First-principles data

At the GGA-PBEsol level, cubic MnZn(110) surface (#221) (4.2 Å slab) shows an average distance from each atom to its closest neighbor of 2.598 Å, a geometric slab thickness excluding atomic radii of 2.661 Å and a smallest interatomic separation of 2.598 Å.
At the LDA level, the (11-20) surface of Cd2NF (R-3m) (6.9 Å film) shows a surface energy of 1.34 J/m².